HfZrO$_4$ (Pc), complex of gallium on the hafnium site and lanthanum on the hafnium site, polar orthorhombic phase, Hf and Zr in alternate (001) planes, charge -1, spin 1/2, about C1 symmetry, nucleus: O with 2 Hf at 2.07 to 2.12 Å and 1 Zr at 2.15 Å, 2.62 Å from the atom with the most spin by r2SCAN on HSE06 geometries (remark: this charge is never the stable one) → quadrupole coupling eQVzz/h of ¹⁷O 1.38 MHz, net spin on the atom (in its Voronoi cell) 0.050 electrons
low quartz (SiO$_2$), complex of gallium on the silicon site and germanium on the silicon site, charge +1, spin 1, about C1 symmetry, nucleus: Ge with 4 O at 1.70 to 1.83 Å, part of the defect, 1.83 Å from the atom with the most spin by r2SCAN on HSE06 geometries → quadrupole coupling eQVzz/h of ⁷³Ge -45.5 MHz, net spin on the atom (in its Voronoi cell) -0.012 electrons